DFT results

compound & symmetry & method & result \\
\hline
bismuth aluminum oxide (BiAlO3) & P6_3/mmc & DFT (r2SCAN) & volume per atom 12.8 A^3/atom \\
ZrSi3C4 & P3m1 & DFT (PBEsol) & hole eff. mass (directional harmonic avg.) 0.434 m_0 \\